Cu3Au-type Mn3Ge, uniaxial [001] strain of -1.2% by r²SCAN → ρ 7.316 g/cm³, average nearest-neighbor distance 2.664 Å, shortest bond length from Mn to its first coordination sphere 2.664 Å, distance from manganese to the furthest atom in its first coordination sphere 2.685 Å, mean strain normal to the load axis 0.372 %
VNbSiGe (space group Pmm2) by HSE06 → bulk modulus B0 175 GPa